Task: estimate the HSE06 hybrid DFT result for AlCuIrNb (F-43m, #216).
Answer: formation energy -0.63 eV per atom

Task: estimate the PET-OMat-S (machine-learned potential) result for Al3PtHf2 (Cmmm, #65).
Answer: formation energy -0.63 eV per atom

Task: estimate the DFT (PBEsol) result for LiC2Se2 (C2/m).
Answer: formation energy 0.14 eV per atom

Task: estimate the DFT-LDA result for ReSnS4 (Cm, #8).
Answer: formation energy -0.37 eV per atom

Task: estimate the HSE06 hybrid DFT result for KBC (P63/mmc).
Answer: formation energy 0.24 eV per atom

Task: estimate the rVV10 result for Ti3S5Te (P31m).
Answer: formation energy -1.31 eV per atom

Task: estimate the MACE-MPA-0 (machine-learned potential) result for V6Mo3ZnSn2 (Immm).
Answer: formation energy 0.05 eV per atom

Q: What does DFT (PBEsol) give for Al2TaTi (Cmmm, #65)?
A: The formation energy is -0.33 eV per atom.

Task: estimate the WC result for Nb6As5P (P-62m).
Answer: formation energy -0.79 eV per atom

Task: estimate the PET-OMAD-S (machine-learned potential) result for ScPdAu4 (C2/m).
Answer: formation energy -0.51 eV per atom

Q: What does DFT (PBEsol) give for Mg6CdZnSe8 (P4/mmm)?
A: The formation energy is -1.05 eV per atom.

Task: estimate the r2SCAN meta-GGA result for ZnCo4Sc (F-43m, #216).
Answer: formation energy -0.19 eV per atom

Q: What does DFT (PBEsol) give for SrCuAg (P-6m2)?
A: The formation energy is -0.11 eV per atom.

Q: What does DFT-LDA give for CoIrRuTa (Pmmm, #47) (remark: doubtful: it includes the strain energy of another functional's geometry)?
A: The formation energy is -0.39 eV per atom.

Task: estimate the TM result for Zr2SiGe (Pmn2_1, #31) (remark: doubtful: it includes the strain energy of another functional's geometry).
Answer: formation energy -1.02 eV per atom

Q: What does vdW-DF2 give for GaIn3Sb4 (P-4m2, #115)?
A: The formation energy is -0.14 eV per atom.

Q: What does HSE06 hybrid DFT give for ScSr2SbO6 (C2/m, #12)?
A: The formation energy is -2.78 eV per atom.

Q: What does HSE06 hybrid DFT give for Si3As4 (P-43m, #215) (remark: doubtful: it includes the strain energy of another functional's geometry)?
A: The formation energy is -0.06 eV per atom.

Q: What does r2SCAN meta-GGA give for CsTlIn2Br4 (P2/m)?
A: The formation energy is -1.18 eV per atom.

Task: estimate the DFT (PBEsol) result for Au5W (Cmmm, #65).
Answer: formation energy 0.34 eV per atom

Task: estimate the MACE-MPA-0 (machine-learned potential) result for Ca3GeO (Imma, #74).
Answer: formation energy -1.63 eV per atom

Q: What does r2SCAN meta-GGA give for FeS (ferrous sulfide) (P6_3/mmc, #194)?
A: The formation energy is -0.14 eV per atom.
In experiments on FeS (phase not stated), the formation enthalpy is -95.06 kJ/mol (298 K).

Task: estimate the RPA@r2SCAN result for GaCuAgSc (F-43m, #216).
Answer: formation energy -0.31 eV per atom

Q: What does r2SCAN meta-GGA give for Na2ScMnSe4 (P2/m)?
A: The formation energy is -1.42 eV per atom.